Crystal & Space group & Method & Powder-averaged static d [pm/V] & Largest static d for like polarisations [pm/V] \\
\hline
SrSnV2WO11 & Cc & r2SCAN, static, by perturbation theory & 4.59 & 7.02 \\
monoclinic Li$_2$SrPbV$_2$O$_8$ & Pc & r2SCAN, static, by perturbation theory & 3.62 & 5.95 \\
tetragonal ordered Cd$_{0.5}$Zn$_{0.5}$Te & I$\bar{4}$2d & r2SCAN, static, by perturbation theory & 51.96 & 70.99 \\
monoclinic Ga$_{19}$P$_7$Se$_{13}$ & Cm & r2SCAN, static, by perturbation theory & 56.09 & 117.97 \\
monoclinic HBO$_2$ & Cc & r2SCAN, static, by perturbation theory & 1.09 & 1.65 \\
monoclinic CuCdBS$_3$ & Cc & r2SCAN, static, by perturbation theory & 31.99 & 50.96 \\
CdMoSeO6 & P21212 & r2SCAN, static, by perturbation theory & 4.41 & 6.02 \\
MgSn2F6 & Pmn21 & r2SCAN, static, by perturbation theory & 0.67 & 1.23 \\
cubic Na$_4$Ga$_3$Ti$_3$O$_{12}$Cl & P$\bar{4}$3n & r2SCAN, static, by perturbation theory & 2.19 & 2.99 \\
rhombohedral BiAuP$_2$S$_6$ & R3 & r2SCAN, static, by perturbation theory & 21.53 & 30.73 \\
orthorhombic CdAlSbTe & Pmn2$_1$ & r2SCAN, static, by perturbation theory & 60.47 & 83.23 \\
monoclinic KSbP$_2$S$_6$ & P2$_1$ & r2SCAN, static, by perturbation theory & 15.66 & 30.70 \\
tetragonal Zn$_2$(BF$_4$)As & I$\bar{4}$2d & r2SCAN, static, by perturbation theory & 2.33 & 3.19 \\
tetragonal Cd$_3$Si$_2$As$_2$Te$_4$ & I$\bar{4}$2d & r2SCAN, static, by perturbation theory & 88.92 & 121.48 \\
tetragonal Zn$_2$SnS$_4$ & I$\bar{4}$2m & r2SCAN, static, by perturbation theory & 19.37 & 26.46 \\
GaAlTe2 & R3m & r2SCAN, static, by perturbation theory & 30.42 & 44.21 \\
tetragonal NaZnAsS$_4$ & I$\bar{4}$ & r2SCAN, static, by perturbation theory & 16.05 & 21.93 \\
Na4Li3Mo3O12Cl & P-43n & r2SCAN, static, by perturbation theory & 0.64 & 0.87 \\
orthorhombic BONH$_2$ & P2$_1$2$_1$2$_1$ & r2SCAN, static, by perturbation theory & 1.08 & 1.48 \\
orthorhombic BiHfVO$_6$ & P2$_1$2$_1$2 & r2SCAN, static, by perturbation theory & 5.03 & 6.87 \\
orthorhombic AlSbSe$_3$ & Cmc2$_1$ & r2SCAN, static, by perturbation theory & 26.12 & 37.39 \\
defect chalcopyrite HgGa$_2$Se$_4$ & - & r2SCAN, static, by perturbation theory & 45.24 & 61.82 \\
tetragonal Cd$_2$SiTe$_4$ & I$\bar{4}$ & r2SCAN, static, by perturbation theory & 73.78 & 100.81 \\
monoclinic ZnGa$_2$Te$_2$Se$_2$ & C2 & r2SCAN, static, by perturbation theory & 55.85 & 90.25 \\